crystal  space group  system  functional  remark  result
Zr-Pd-Ni-Sn compound ZrPdNiSn  F-43m  -  HSE06  without LO-TO splitting  highest zone-center phonon 178 cm⁻¹
Cr2La2O3Te2  I4/mmm  -  PBEsol  not the ground state  lowest optical phonon at the zone centre (negative if imaginary) 66.52 cm⁻¹
cadmium indium oxide (Cd2In2O5)  R3m  -  rev-vdW-DF2  -  theoretical band gap 0.2 eV
Cr-Pb compound CrPb4  Im-3m  -  PBEsol  not the ground state  lowest optical phonon at the zone centre (negative if imaginary) -34.09 cm⁻¹
Ta-Cr compound Ta3Cr2  R-3m  -  PBEsol  -  elastic constant C33 282.4 GPa; elastic constant C44 102.8 GPa; Poisson's ratio (Hill average) 0.365; longitudinal speed of sound in a polycrystal 4.710 km/s; transverse speed of sound in a polycrystal 2.169 km/s; elastic Debye temperature 294.7 K
Co2PdPt5  I4/mmm  +1.2% uniaxial strain along [001]  EAM (force field)  -  uniaxial stress, positive in tension 1.876 GPa
Sc-Pd-Ga compound ScPdGa  Cmcm  -  LDA  -  density of states within about 0.2 eV of the Fermi level 0.432 states/eV per atom
Cd4SeTe3  I-42m  -  HSE06  -  volume 34 Å³ per atom
PbSnK4Se2Te2  Pm  -  mBEEF  -  volume 41 Å³ per atom
Ta-Mo compound TaMo8  I4/mmm  pressurized to 4.5 GPa  PBEsol  -  density of states within about 0.2 eV of the Fermi level 0.517 states/eV per atom
Ca-Pt-Sn compound Ca2Pt2Sn  Immm  -  PBEsol  without LO-TO splitting  highest zone-center phonon 205 cm⁻¹
yttrium titanium antimonide (YTiSb)  P4/nmm  -  optB88-vdW  -  density of states within about 0.2 eV of the Fermi level 1.020 states/eV per atom